rutile GeO₂(110) pre-fluorinated to 5.6 terminal and 5.6 bridging F per nm², with 1.9 HF per nm² subsequently adsorbed, reaction HF(g) → HF(surface, split or whole), simulation cell with a 1.07 nm² cross-section parallel to the surface by r²SCAN+rVV10 (remark: not checked against measurements; sensitive to the slab's thickness) -> mean energy of reaction for building up this coverage from zero -0.40 eV, average reaction energy from 0.9 per nm² to this coverage -0.44 eV
anatase TiO₂ (I41/amd) with Si/(Si+Ti) = 1.56% (4.6×10²⁰ cm⁻³), periodically repeated neutral dopants, lattice constants fixed at the undoped r2SCAN values, no SOC by LAK on r²SCAN geometries (remark: not checked against measurements) -> host-core-aligned shift of the valence band maximum (VBM) with doping 0.013 eV, remaining spectral weight at the top of the valence band 98 %, Si contribution to the valence band maximum 0.0 %, ΔE_CBM (doped minus undoped, host cores aligned) 0.019 eV, unfolded spectral weight of the conduction band minimum 98 %, proportion of the CBM wavefunction residing on Si 0.0 %
non-crystalline In–Ga–Zn oxide with [In]:[Ga]:[Zn] = 3:2:1, Zn atom (neighbours O at 1.94, 1.96 and 2.04 Å; nearest metal Ga at 2.55 Å; 1.87 Å from the defect) at an O vacancy holding one H (charge 0; as H on metal; the missing O was bonded to 1 In, 1 Ga and 2 Zn; nearest metals Zn at 1.9 Å, Ga at 1.9 Å, Zn at 2.4 Å, In at 2.4 Å and Ga at 2.6 Å) by HSE06 on r²SCAN geometries (remark: not checked against measurements; a learned potential made the glass; the isotropic part lacks core polarization; this form is never the stable one in HSE06) -> isotropic value of the ⁶⁷Zn hyperfine A tensor 195 MHz, ⁶⁷Zn hyperfine coupling Axx (smallest-magnitude principal value) 180 MHz, ⁶⁷Zn HFC tensor principal value of intermediate magnitude 186 MHz, ⁶⁷Zn hyperfine coupling Azz (largest-magnitude principal value) 220 MHz
2H-AlN, nearest-neighbor Ca_Al–Hᵢ pair, overall spin moment 1 μB when the defect charge is +1, 0 μB when it is 0 by DD-r²SCAN + one-dimensional multiphonon theory with HSE06 coupling (remark: from an extrapolated curve; such values missed their lab check badly, and real capture can be far faster) -> direct NMP hole capture cross section, 300 K, charge state 0 1.1e-14 cm²
polar orthorhombic HfO₂ (space group Pca2_1) with 6.25% of the cations replaced by Al and 3.12% by W, zero external stress, one special quasi-random Hf₂₉Al₂WO₆₄ cell, domain-wall-free switching with interchange of the spacer and polar layers by r2SCAN meta-GGA (remark: not checked against measurements) -> energy barrier for polarization reversal 20.9 meV per formula unit, energy of the polarization-reversed state with respect to the starting state, for a fixed dopant arrangement 6.6 meV per formula unit, Ps along c (ΔP/2) 42.2 μC/cm2
NiAl (Pm-3m), F-O pair (F off-centre on a vacant Ni site and O off-centre on a vacant Ni site), CsCl type structure, 108-site supercell, 4.70 Å apart, on lattice sites 2.86 Å apart, sharing no host neighbours, F beside 2 Al, O beside 4 Al and 1 Ni by PBEsol on rescaled r²SCAN geometries (remark: not checked against measurements; may include binding to the vacancies beside the guests; the interaction reaches far, so further shells and periodic images may matter) -> binding energy Eb (positive values indicate an attractive interaction) -0.345 eV
amorphous SiO₂ with one OH group per six Si atoms (Si₃₆O₇₅H₆ model), reaction Si-O + CH3OH → Si-OCH3 + H-O of one molecule with one Si-O bond, one representative site, d(Si–O) = 1.64 Å, ∠Si–O–Si = 132°, attacked Si bound to 4 O, leaving O to 2 Si by PBE0-D3(BJ) on r²SCAN+rVV10 geometries (remark: barely checked against measurements; the glass is a bond-switching model; probably about 0.2 eV too low, to judge by coupled cluster on molecules; leaves out any barrier to the bond's final parting) -> ΔE‡ relative to the molecule's lowest minimum beside the bond 2.08 eV
bare TiN(100) surface, ordered monolayer of the carboxylic acid C12H22O2 (R-COOH → RCOO* + ½ H2, R = undec-10-enyl), 4.48 molecules/nm², 2 per cell by BEEF-vdW on rev-vdW-DF2 geometries (remark: this kind of calculation missed its lab check; such changes were mostly too negative) -> work function difference (coated minus uncoated) 0.58 eV
Si_2O≡Si dangling bond near the Si(001)/SiO₂ interface, 1.2 Å into the Si from interface 1, total charge 0, reaction: Si-H + HCl → Si-Cl + H2 by HSE06 + transition-state theory with a kT/h prefactor (remark: one path at one site in one model; the reactants have a lower arrangement; not checked against measurements) -> base-10 logarithm of the zero-point-corrected forward rate in s⁻¹ at 125 °C 2.0, base-10 logarithm of the zero-point-corrected forward rate in s⁻¹ at 400 °C 6.7
α-Al2O3 (R-3c), Pt on Al's site, charge -1, spin 1, about C3 symmetry, nucleus: Al with 6 O at 1.89 to 1.95 Å, 2.71 Å from the atom with the most spin by HSE06 hybrid DFT -> e²qQ/h of ²⁷Al 2.27 MHz, asymmetry of the EFG tensor 0.00, Voronoi spin population of the atom -0.004 electrons, s-orbital spin population in the atom's PAW sphere -0.001 electrons, atomic p spin population ρp (PAW sphere) -0.002 electrons, atomic d spin population ρd (PAW sphere) -0.001 electrons
diamond cubic Si (Fd-3m), In on Si's site next to Se on Si's site, charge 0, spin 1/2, about C3v symmetry, nucleus: Si with 4 Si at 2.36 Å, 4.49 Å from the atom with the most spin, mean of 3 alike by r²SCAN on HSE06 geometries (remark: probably depends on the cell's size) -> Voronoi spin population of the atom 0.001 electrons
amorphous Si₂N₂O with 1.7 × 10¹⁴ NH₂/cm², 3.4 × 10¹⁴ OH/cm² and 3.4 × 10¹⁴ NH/cm², etch step (*N)(*O)2Si(NH2) + HF(g) → (*N)(*O)2SiF + NH3(g) (HF replacing NH2), at the Si atom initially bonded to two O (1.63, 1.64 Å) and two N (1.71, 1.72 Å), 1.71 Å bond cleaved, 1.18 nm² surface cell by transition-state theory on HSE06-D3(BJ)//r²SCAN+rVV10 (remark: r2SCAN+rVV10 missed its lab check on barriers; its edge-sharing tetrahedra may be unusually reactive; one patch of a glass that a learned potential made; one site of one small amorphous model; the surface is metastable, as it has a lower form) -> log10 of the rate of passage through the TS in s⁻¹ per free site from the gas-phase reactant at 1 Torr and 250 °C 3.5, log10 of the rate of passage through the TS in s⁻¹ per free site from the gas-phase reactant at 1 Torr and 600 °C 3.0, common logarithm of the rate coefficient in s⁻¹ for crossing the barrier from the adsorbed state at 25 °C 0.4, common logarithm of the rate coefficient in s⁻¹ for crossing the barrier from the adsorbed state at 250 °C 5.8, common logarithm of the rate coefficient in s⁻¹ for crossing the barrier from the adsorbed state at 600 °C 8.7
reduced-density amorphous SiO₂, reaction Si-O + HCl → Si-Cl + H-O of one molecule with one Si-O bond, one representative site, d(Si–O) = 1.62 Å, ∠Si–O–Si = 123°, attacked Si bound to 4 O, leaving O to 2 Si by r²SCAN+rVV10 (remark: barely checked against measurements; the glass is a bond-switching model; probably about 0.2 eV too low, to judge by coupled cluster on molecules) -> ETS (vs. free gas + empty glass) 1.82 eV, ΔE‡ relative to the molecule's lowest minimum beside the bond 2.16 eV
polar orthorhombic Hf₀.₅Zr₀.₅O₂ (space group Pca2_1) with 3.12% of the cations replaced by Si and 3.12% by Ce, σ = 0, single SQS configuration, Hf₁₅Zr₁₅SiCeO₆₄ by r²SCAN+rVV10 (remark: not checked against measurements) -> mean high-frequency relative permittivity 4.94
the aqueous half-reaction [WOCl(OH)2(H2O)2] + e⁻ ⇌ [WCl(OH)4(H2O)]⁻ by r²SCAN-D4/SMD//B3LYP-D4 with no outer waters and a literature proton hydration energy (remark: the same calculation in ωB97M-V/SMD missed its lab check; the method's mean absolute error on like measurements is 0.26 V) -> standard redox potential (vs. SHE) -1.27 V
gas-phase abstraction Mo((CH3)3CN)2(N(CH3)2)2 + CH3 → Mo(CH3C(CH2)(CH3)N)((CH3)3CN)(N(CH3)2)2 + CH4 by ωB97M-V//ωB97X-D3(BJ) (remark: this method missed its lab check on activation energies) -> 298 K activation enthalpy for the doublet channel measured from the separated-reactant asymptote 47.8 kJ mol⁻¹